DFT results

PET-OMat-S (machine-learned potential) run on As1 Ga1 In1 P1 (#8), biaxially strained by -2% in the (010) plane finished: volume = 24.5 A^3/atom